Calculated properties

trigonal LaRhTeO6 (space group P-31c) was studied in r2SCAN, where its vibrational contribution to the free energy at 50 K equals 69 meV/atom, its vibrational contribution to the free energy at 100 K equals 67 meV/atom, its vibrational contribution to the free energy at 200 K equals 58 meV/atom, its vibrational contribution to the free energy at 298 K equals 42 meV/atom, its vibrational contribution to the free energy at 600 K equals -43 meV/atom and its vibrational contribution to the free energy at 1000 K equals -210 meV/atom.

Within r²SCAN + spin-orbit coupling, CB electrons in orthorhombic BaYCuTe2S (space group Cmcm) (remark: The undoped crystal's own electrons and holes change the coefficient by 10 μV/K or more up to 10¹⁸ per cm³ at 900 K, and the second set's often at heavier doping and lower temperature too. Those values hang on the gap, and on giving electrons and holes the same relaxation time. r2SCAN usually makes a gap too narrow. HSE06 gives these bands a gap of 1.06 eV) is found to have a thermopower at 900 K for a doping level of 1e+18 cm⁻³ of -322 uV/K, a thermopower at 900 K for a doping level of 1e+19 cm⁻³ of -343 uV/K and a thermopower at 900 K for a doping level of 1e+20 cm⁻³ of -166 uV/K.